Simulation summary

When Sr4Sm4Ga3AlO16 (space group Cm, #8) is calculated with rev-vdW-DF2 (remark: 4f moments left out), the magnetic moment is 0.00 μB/atom. We ran r²SCAN+rVV10 on CsAuSiS3 (space group C2/m, #12) and found that its magnetic moment is 0.00 μB/atom. We ran r²SCAN+rVV10 on Ge3F8 (space group P21/c) and found that its magnetic moment is 0.00 μB/atom. When CaUSb2 (space group R-3m, #166) is calculated with r²SCAN, the magnetic moment is 0.00 μB/atom. We ran r²SCAN on RbTiO3 (space group P-1, #2) and found that its magnetic moment is 0.00 μB/atom. We ran r²SCAN on ThV26 (space group Im-3m, #229) (remark: the magnetic order is undecided) and found that its magnetic moment is 0.00 μB/atom. We ran r²SCAN on triclinic copper(II) tungstate (space group P-1, #2) and found that its magnetic moment is 0.00 μB/atom. When Na9Li3BiNb3O16 (space group R3m) is calculated with r²SCAN, the magnetic moment is 0.00 μB/atom. When LiAlTa2WO10 (space group P-421m, #113) is calculated with r²SCAN, the magnetic moment is 0.00 μB/atom. When Ni7Ga16TeS32 (space group C2/m, #12) is calculated with r²SCAN+rVV10, the magnetic moment is 0.04 μB/atom. We ran r²SCAN+rVV10 on NaCaSb (space group Pnma, #62) and found that its magnetic moment is 0.00 μB/atom. When GeB2O4 (space group Pna21) is calculated with r²SCAN, the magnetic moment is 0.00 μB/atom.